Benchmark for Ba2HgS3 (Pnma)

Density: experiment: 5.65 g/cm³ (orthorhombic, X-ray density) | calculated: r2SCAN meta-GGA 5.55 g/cm³; HSE06 hybrid DFT 5.537 g/cm³; r2SCAN+rVV10 5.67 g/cm³